Calculated properties

According to ωB97M-V//r2SCAN+rVV10, the reaction Ga* + 3 F* + 3 HI(g) → GaI3(g) + 3 HF(g) at the added Ga atom (originally bonded to 6 F) on GaF3(01-12) with one added GaF3 unit (2.01 nm² cell) (remark: r2SCAN+rVV10 missed its lab check on which materials etch) has an overall energy of reaction per atom etched of 1.08 eV. At the rev-vdW-DF2//r2SCAN+rVV10 level, the reaction Pd* + 2 Cl* + 2 H2O(g) → Pd vacancy + Pd(OH)2(g) + 2 HCl(g) at a top Pd atom (originally bonded to 4 Cl) on α-PdCl2(110) (1.55 nm² cell) (remark: r2SCAN+rVV10 missed its lab check on which materials etch) shows an overall energy of reaction per atom etched of 6.27 eV.